{"formula": "FeB", "sg": "Cmcm", "xc": "r2SCAN", "elongation of the Wulff shape": 1.04, "flatness of the minimum-surface-energy crystal shape": 1.08, "relative area of the most exposed facet family in the Wulff construction [%]": 64, "area-averaged γ of the equilibrium crystal shape (ECS) [J/m^2]": 2.28, "formation energy E_f of 5 nm NPs [eV per atom]": -0.113, "Wadell sphericity of the Wulff polyhedron": 0.90}
{"formula": "Cu8HfTa7O24", "sg": "P2", "xc": "r2SCAN", "remark": "the magnetic order is undecided", "magnetic moment [μ_B/atom]": 0.03}
{"formula": "Rb8Mo3O12(AsO4)", "sg": "P-1", "xc": "r2SCAN", "bulk modulus B_0 [GPa]": 29}
{"formula": "In17NbSb6S36", "sg": "Pm", "xc": "HSEsol", "average volume per atom [Å³/atom]": 22.9}
{"formula": "Rb2MgBr2Cl2", "sg": "I4/mmm", "xc": "r2SCAN", "bulk modulus B_0 [GPa]": 20}
{"formula": "Sc11V8C19", "sg": "R3m", "xc": "r2SCAN", "rigidity modulus [GPa]": 109, "Young's modulus E [GPa]": 270}
{"formula": "Ag12Te", "sg": "P4/nmm", "xc": "r²SCAN+rVV10", "E_f [eV per atom]": 0.01}
{"formula": "InClF2", "sg": "P-1", "xc": "r²SCAN+rVV10", "crystal density [g/cc]": 3.91, "signed distance to the hull of all other phases (positive above) [meV/atom]": 51, "cohesive energy per atom [eV per atom]": 3.76}
{"formula": "CrRhO3", "sg": "Pna2_1", "xc": "HSE06", "calculated lowest direct bandgap [eV]": 3.14, "crystal density [g/cc]": 6.97, "signed distance to the hull of all other phases (positive above) [meV/atom]": 42}
{"formula": "CaLu2O4", "sg": "Fd-3m", "xc": "r²SCANh", "magnetic moment [μ_B/atom]": 0.00}
{"formula": "InRe3N6", "sg": "P6322", "xc": "r²SCANh", "magnetic moment [μ_B/atom]": 0.00}
{"formula": "IrPd2Sb3", "sg": "Pnma", "xc": "r2SCAN", "rigidity modulus [GPa]": 40, "Young's modulus E [GPa]": 108}
{"formula": "Nb2MoCN2", "sg": "Amm2", "case": "(001) surface", "xc": "PBEsol", "surface energy per unit area [J/m^2]": 2.64}
{"formula": "Li2CuAl", "sg": "F-43m", "xc": "r2SCAN", "E_f [eV per atom]": -0.17}
{"formula": "Na2InGaTe4", "sg": "I-42m", "case": "(110) surface", "xc": "r²SCAN+rVV10", "surface energy per unit area [J/m^2]": 0.28}
{"formula": "TlS2", "sg": "I4/mcm", "xc": "r²SCAN+rVV10", "bulk modulus B_0 [GPa]": 37}